Simulation summary

* distorted 1T-NbTe2 (010) surface, film thickness 7.2 Å: DFT (PBE) mean nearest-neighbor separation 2.679 Å, film thickness (nucleus to nucleus) 7.238 Å, shortest interatomic distance d_min 2.614 Å
* rocksalt LuN (001) surface, film thickness 11.9 Å: DFT (PBE) mean nearest-neighbor separation 2.311 Å, film thickness (nucleus to nucleus) 9.377 Å, shortest interatomic distance d_min 2.292 Å
* SrCuNiAs2 (100) surface (I-4m2), film thickness 6.2 Å: DFT (PBEsol) mean nearest-neighbor separation 2.492 Å, film thickness (nucleus to nucleus) 4.508 Å, shortest interatomic distance d_min 2.296 Å
* NiPdGe2 (100) surface (Pmn2_1), film thickness 7.0 Å: r2SCAN meta-GGA mean nearest-neighbor separation 2.365 Å, film thickness (nucleus to nucleus) 5.203 Å, shortest interatomic distance d_min 2.286 Å